Formula  System  Theory  Remark  Result
amorphous In-Zn-O with In:Zn = 1:3  Zn atom (bonded to 4 O; 3.47 Å from the defect) at interstitial H (charge -1; as H on metal; nearest metals Zn at 1.6 Å, Zn at 1.9 Å, In at 2.7 Å, Zn at 2.9 Å and Zn at 2.9 Å)  r2SCAN  not checked against measurements; a learned potential made the glass; usually not the lowest form at this charge; includes a lasting rearrangement of the glass; without the cell's charged background, about 0.2 eV higher per unit of positive charge; with the core hole its sign may differ  initial-state Zn 1s core-level binding energy shift relative to the Zn average in the defect-free film 0.14 eV; initial-state Zn 1s core-level shift (CLS) from the same atom's binding energy in the pristine structure -0.17 eV
the reaction cyclo[CCHCHCHCH]* → cyclo[CCCHCHCH]* + H* on Al3Sc(111)  -  non-spin-polarized r2SCAN+rVV10//rev-vdW-DF2  the same calculation in rev-vdW-DF2 missed its lab check; these minima needn't be the lowest  forward reaction barrier relative to the local minimum directly before the TS 1.317 eV; reverse barrier from the local minimum just after the transition state 1.329 eV